Computed values

Q: What does AM05 give for Al2ScYO6 (space group R3)?
A: The average electron effective mass is 0.67 m_0.

Task: estimate the GGA-PBEsol result for ordered InGa0.5Al0.5O3 (space group R-3).
Answer: average electron effective mass 0.23 m_0

Task: estimate the GGA-PBEsol result for AlInY3N5 (space group Imm2).
Answer: average electron effective mass 0.31 m_0

Q: What does PBE+D3(BJ) give for In2ZnTeSe3 (space group Cm)?
A: The average electron effective mass is 0.09 m_0.

Task: estimate the GFN1-xTB (tight binding) result for AgCu3Cl4 (space group P-43m).
Answer: average electron effective mass 0.55 m_0

Task: estimate the GGA-PBE result for CrAgK3SeO8 (space group P3m1) (remark: doubtful).
Answer: average electron effective mass 5.51 m_0

Task: estimate the PBE+D3 result for ordered Al0.5Ga0.5H3 (space group Imma).
Answer: average electron effective mass 0.38 m_0

Q: What does GGA-PBE give for Hf2AlRbS4O2 (space group Cmmm)?
A: The average electron effective mass is 0.24 m_0.

Q: What does GGA-PBEsol give for AlAsO4 (space group I-4)?
A: The average electron effective mass is 0.59 m_0.

Task: estimate the GGA-PBEsol result for LaYSiGeO7 (space group P1).
Answer: average electron effective mass 0.50 m_0

Q: What does optB88-vdW give for ordered Zn0.25Cd0.75S0.75Se0.25 (space group Cm)?
A: The average electron effective mass is 0.10 m_0.

Q: What does GLLB-SC give for ZnMgHg2Cd2Te6 (space group C2)?
A: The average electron effective mass is 0.07 m_0.